Calculated properties

When monoclinic Ag1 Ba1 Ca1 F7 [P21/c, No. 14] is calculated with HSE06, the calculated E_g (direct) is 2.79 eV.
We ran HSE06 on Na2SnF4 [C2/c] and found that its calculated E_g (direct) is 5.54 eV, its calculated band gap including spin-orbit coupling is 5.36 eV and its calculated min. direct gap (incl. SOC) is 5.53 eV.
When La2TeS2 [Immm] is calculated with HSE06, the calculated E_g (direct) is 3.00 eV, the calculated band gap including spin-orbit coupling is 2.69 eV and the calculated min. direct gap (incl. SOC) is 2.87 eV.
We ran HSE06 on trigonal La1 O6 Rh2 [P-31m, No. 162] and found that its calculated E_g (direct) is 0.60 eV.